First-principles data

TaNb5As3P3 (space group Imm2), neutral P-on-As antisite (site 3 of 3), 48-atom cell by DFT-PBEsol => D(E) averaged from about 0.4 eV below to about 0.4 eV above EF 0.263 states/eV per atom
Ag2GeSbS4 (space group Pmn2_1, #31), substitutional Se impurity at the S site (site 2 of 3), substituted fraction x = 1/16 by HISS (remark: doubtful: the cells may differ in a second way, such as a distortion that only some of them made, so their differences needn't come from the stated change) => D(E) averaged from about 0.4 eV below to about 0.4 eV above EF 0.098 states/eV per atom
FePd2Ni5 (space group I4/mmm, #139), neutral Fe vacancy, cell size N_atoms = 32 by DFT (r2SCAN) => D(E) averaged from about 0.4 eV below to about 0.4 eV above EF 0.890 states/eV per atom, spin polarization near the Fermi level -61.24 %, cell spin magnetic moment 25.12 μ_B, max. atomic spin moment ms 3.204 μ_B
Y2FePt3Ge4 (space group P-4m2, #115), substitutional Ir impurity at the Pt site (4-fold site), substituted fraction x = 1/12 by vdW-DF-cx => D(E) averaged from about 0.4 eV below to about 0.4 eV above EF 0.529 states/eV per atom
Hf4Co7Ge6 (space group Im-3m), Ir substituting for Co (6-fold site), 1 in 14 by optB88-vdW => D(E) averaged from about 0.4 eV below to about 0.4 eV above EF 0.510 states/eV per atom
BaAg2Al (space group P6_3/mmc, #194), substitutional Au impurity at the Ag site, substituted fraction x = 1/16 by hybrid DFT (HSE06) => D(E) averaged from about 0.4 eV below to about 0.4 eV above EF 0.463 states/eV per atom
Zr5AgSn3 (space group P6_3/mcm, #193), substitutional Al impurity at the Ag site, substituted fraction x = 1/4 by r2SCAN+SOC => D(E) averaged from about 0.4 eV below to about 0.4 eV above EF 0.666 states/eV per atom
V6RhCo (space group Pm-3, #200), neutral Co on the vanadium site, cell size N_atoms = 32 by hybrid DFT (HSE06) => D(E) averaged from about 0.4 eV below to about 0.4 eV above EF 0.576 states/eV per atom